DFT results

compound & symmetry & functional & remark & formation energy per atom [eV per atom] \\
\hline
NiAu4Cu2 & I4/mmm & r²SCAN & - & 0.03 \\
Ti6Rh7Al16 & Fm-3m & GGA-PBEsol & - & -0.74 \\
AgCoLa$_2$ & P2$_1$/m, monoclinic & MACE-MPA-0 (machine-learned potential) & - & -0.20 \\
Zn$_4$CuAu$_2$ & R-3m, rhombohedral & PET-OMat-S (machine-learned potential) & - & -0.17 \\
NbMoAs4 & P2/m & PET-OMat-S (machine-learned potential) & - & -0.36 \\
Hf$_3$WScY$_2$N$_8$ & C2/m, monoclinic & GGA-PBEsol & - & -1.68 \\
K$_2$Cs$_2$TeSe & Imma, orthorhombic & SCAN & doubtful: it includes the strain energy of another functional's geometry & -1.23 \\
GaZnMn$_4$C$_2$ & P-6m2, hexagonal & GGA-PBEsol & - & -0.16 \\